Calculations on BaMnNiAs₂ (I4̄m2) (parallel spins) with PBEsol yield a density of states within about 0.4 eV of the Fermi level of 0.743 states/eV per atom, a spin polarisation near the Fermi level of 20.47 % and a largest spin moment on one atom of 2.738 μB.
With HSE06, we obtain for La₈Pt₂Se₂TeS₃ (C2/m) (-2.25% biaxial (100) strain at constant perpendicular cell length) a density of states within about 0.4 eV of the Fermi level of 0.455 states/eV per atom, an energy relative to the unstrained cell of 18.07 meV/atom and a mean in-plane stress, positive in tension of -4.973 GPa.